Computed values

With r2SCAN on HSE06 geometries, we obtain for substitutional lanthanum on the aluminum site adjacent to substitutional calcium on the aluminum site in α-Al2O3 (R-3c) (charge 0, spin 1/2, about C1 symmetry, nucleus: Al with 6 O at 1.86 to 1.99 Å, 1.86 Å from the atom with the most spin) a spin-up minus spin-down electron count in the atom's Voronoi cell of -0.005 electrons.
With PBEsol on r2SCAN+rVV10 geometries, we obtain for the Ruddlesden-Popper phase Sr4Zr3O10 (P21/c film, (001) orientation, biaxial strain of 0%, a ≤ b along the ideal Ruddlesden-Popper axes) (remark: this method missed its lab check; the Ruddlesden-Popper cell can't hold tilts that may lower it) an aa component of the electronic dielectric tensor of 4.46, an ion-clamped dielectric constant along b of 4.46 and a high-frequency dielectric constant along c of 4.42.